When ZnVNb2 (P4/mmm, #123) is calculated with PBEsol, the bulk modulus B0 is 172 GPa. We ran PET-OMat-S (machine-learned potential) on CsSbTe2 (R3m, #160) and found that its bulk modulus B0 is 22 GPa. When Al3In2NiY3 (P-62m, #189) is calculated with PBEsol, the bulk modulus B0 is 84 GPa. When Ga2SeTeS (Cc, #9) is calculated with PET-OMat-S (machine-learned potential), the bulk modulus B0 is 25 GPa.